Simulation summary

VNb2Mn3 (P4/mmm); r2SCAN meta-GGA (remark: without LO-TO splitting); top optical phonon 345 cm-1
Sn4AsIBr4 (#8); r2SCAN meta-GGA; mean electron mass 0.23 m_e